Simulation summary

Within optB88-vdW, As2Se3 (space group C2/m) (-2% uniaxial strain along [010]) is found to have a calculated minimum vertical band gap of 0.760 eV. Measurements on unstrained As2Se3 (phase not stated) find a smallest direct gap of 2.0 eV (single crystal, 300 K, optical absorption).
C18H16Cl2N4Pd (space group P-1, no. 2) (at 2 GPa) was studied in HSE06+D3, where its calculated minimum vertical band gap equals 4.230 eV.
lead borophosphate (space group P3221, no. 154) was studied in mBEEF, where its calculated minimum vertical band gap equals 5.164 eV.
Within DFT-HSE06, Mg4Ge4Te3SSe4 (space group P1, no. 1) is found to have a calculated minimum vertical band gap of 1.745 eV.
Ba2CdB2O6 (space group R-3m, no. 166) was studied in DFT-HSE06, where its calculated minimum vertical band gap equals 4.994 eV.
Within GW (G0W0@PBEsol), Pb2SbTaO6 (space group R-3, no. 148) (at 6 GPa) is found to have a calculated minimum vertical band gap of 1.284 eV.
KTlCl4 (space group I41/a, no. 88) was studied in DFT-r2SCAN, where its calculated minimum vertical band gap equals 2.779 eV.
LaSH (space group P-6m2, no. 187) (at 12 GPa) was studied in DD-r2SCANH, where its calculated minimum vertical band gap equals 3.423 eV.
Within RS-DDH, C7H11NO5 (space group P-1, no. 2) (+1% uniaxial strain along [010]) is found to have a calculated minimum vertical band gap of 5.606 eV.
C5FeO5 (space group C2/c) (+1.2% biaxial strain in the (100) plane) was studied in r2SCAN+D3(BJ), where its calculated minimum vertical band gap equals 3.926 eV.
Within DFT-PBEsol, Li2V2Se3S (space group P3m1) is found to have a calculated minimum vertical band gap of 0.495 eV.
InGa7Se5S3 (space group P3m1, no. 156) (at 4.5 GPa) was studied in PBEsol+D3, where its calculated minimum vertical band gap equals 1.002 eV.